DFT results

BaSrMgB2S6 in Cm, +1% biaxial strain in the (100) plane
functional: r2SCAN+D3(BJ)-ATM
mean high-frequency relative permittivity: 4.646
zero-frequency electronic refractive index (directional average): 2.156

YScCu4 in C2/m
functional: HSE06
cell volume per atom: 17 A^3/atom

In5As4Sb in R3m, at 1 GPa
functional: PET-OMAD-S (machine-learned potential)
remark: without LO-TO splitting
top zone-centre optical mode: 222 cm^-1

Mg4CdZnO6 in No. 164
functional: AM05
formation energy per atom: -2.2 eV/atom

KNaO in P4/nmm
functional: r2SCAN+D3(BJ)-ATM
static dielectric constant: 11

Ga3BN3P in No. 156
functional: r2SCAN
remark: without LO-TO splitting
top zone-centre optical mode: 898 cm^-1

PtCuZn4 in C2/m
functional: LDA
N(E) within ~0.2 eV of E_F: 0.302 states/eV per atom

Zn4TeSe3 in No. 215
functional: PBEsol
B_0: 61 GPa

Ba2SrLa3Ca6 in I4mm, -1.5% biaxial strain in the (110) plane
functional: PBEsol
cell volume per atom: 42 A^3/atom

SnSi7 in No. 115, (001) biaxial strain, ε = -1.2%
functional: r2SCAN
a-axis lattice constant: 3.892 Å
unit-cell edge length c: 11.29 Å
density ρ: 3.061 g/cm^3
average nearest-neighbor distance ⟨d_NN⟩: 2.382 Å
shortest center-to-vertex distance in the Si coordination polyhedron: 2.355 Å
longest Si–neighbour distance in the first coordination sphere: 2.534 Å

ZrSiC2 in No. 156, (0001) biaxial strain, ε = +2.4%
functional: TASK
computed minimum direct band gap: 1.460 eV

cadmium silicon phosphide (CdSiP2) in No. 122, under 2 GPa pressure
functional: PBE0
computed minimum direct band gap: 2.628 eV
measured: CdSiP2 (I-42d) at ambient pressure: smallest direct gap 2.71 eV (300 K, reflectance spectra)

HfV2C in No. 65
functional: HSE06
computed bandgap energy: 0.0 eV

BaPdO3 in No. 12
functional: r2SCAN+D3(BJ)-ATM
static dielectric constant: 20

Tl3TeBr in C2/m, -1.5% biaxial strain in the (100) plane
functional: PBEsol
cell volume per atom: 34 A^3/atom

MoCo2 in No. 71
functional: r2SCAN
remark: doubtful
frequency of the lowest Γ-point optical mode (negative values denote imaginary frequencies): 155.0 cm^-1

hafnium tungstate (HfW2O8) in No. 164, (0001) biaxial strain, ε = +0.8%
functional: HSE06+BSE
binding energy of the first direct exciton: 1.383 eV
photon energy of the first optically allowed exciton resonance: 4.069 eV
589 nm refractive index with excitonic contributions included: 1.985

AgHg2ScSe4 in No. 121
functional: r2SCAN
harmonic mean of the directional hole effective masses: 1.552 m₀

Al4P2AsSb in No. 25, under 1.5 GPa pressure
functional: PBEsol
frequency of the lowest Γ-point optical mode (negative values denote imaginary frequencies): 64.67 cm^-1
orientation-averaged phonon thermal conductivity at 300 K: 27.55 W m⁻¹ K⁻¹
direction-averaged lattice contribution to the thermal conductivity at 300 K with every element isotopically pure: 27.91 W m⁻¹ K⁻¹

CsK3Te2 in No. 115
functional: PBEsol
harmonic mean of the directional hole effective masses: 1.916 m₀
VRH shear modulus G: 5.35 GPa
Young's modulus (Voigt–Reuss–Hill average): 14.15 GPa
elastic tensor component C11: 20.73 GPa
elastic tensor component C12: 10.31 GPa

TaMo2 in No. 63
functional: HSE06
remark: without LO-TO splitting
top zone-centre optical mode: 260 cm^-1

ZrCu2In in Fm-3m, at 4 GPa
functional: PBEsol
B_0: 151 GPa

IrO2 in P42/mnm, +2% uniaxial strain along [100], other dimensions held
functional: PBEsol
intrinsic resistivity at 300 K: 9 micro-ohm cm
measured: unstrained IrO2 (rutile, P42/mnm): resistivity 49 μΩ cm (300 K)

Nb2S in No. 129
functional: r2SCAN+D3(BJ)
a-axis lattice constant: 3.329 Å
unit-cell edge length c: 9.141 Å
density ρ: 7.142 g/cm^3
average nearest-neighbor distance ⟨d_NN⟩: 2.566 Å
mean S–neighbor distance (5 nearest neighbors): 2.549 Å

HgInAt4 in No. 82
functional: PBEsol
N(E) within ~0.2 eV of E_F: 0.397 states/eV per atom

Al2PBi in No. 26
functional: PBEsol
frequency of the lowest Γ-point optical mode (negative values denote imaginary frequencies): 31.45 cm^-1
orientation-averaged phonon thermal conductivity at 300 K: 15.12 W m⁻¹ K⁻¹
direction-averaged lattice contribution to the thermal conductivity at 300 K with every element isotopically pure: 15.12 W m⁻¹ K⁻¹

SrNiAuCd in R3m
functional: PBEsol
formation energy per atom: -0.3 eV/atom

Cs2Pb2I2Cl3Br in No. 38
functional: LDA
remark: doubtful: it includes the strain energy of another functional's geometry
ΔE_mix vs. Amm2 Cs2Pb2Cl5Br and Amm2 Cs2Pb2I5Br: 2.816 meV/atom

TiNi5P in No. 123
functional: mBEEF
N(E) within ~0.2 eV of E_F: 0.487 states/eV per atom

Ti4CO in No. 10
functional: r2SCAN
N(E) within ~0.2 eV of E_F: 0.826 states/eV per atom

nickel diphosphide (NiP2) in No. 58
functional: r2SCAN
N(E) within ~0.2 eV of E_F: 0.199 states/eV per atom

Cd3Hg2Zn3S8 in No. 156, under 3 GPa pressure
functional: Stillinger-Weber (force field)
cell volume per atom: 22 A^3/atom